At the r2SCAN level, LaInSb in I41md, tetragonal (at 1 gigapascals) shows an average DOS within approximately ±0.2 eV of the Fermi level of 0.362 states/eV per atom.
According to PBE, CrHfN2 in P4/mmm has an average DOS within approximately ±0.2 eV of the Fermi level of 0.350 states/eV per atom, an average electron speed at the Fermi level of 5.737 10⁵ m/s, a spin polarization near the Fermi level of 23.08 %, a Hill shear modulus of 158.9 GPa, a Hill-averaged Young's modulus of 390.2 GPa and an elastic stiffness coefficient c11 of 465.2 GPa.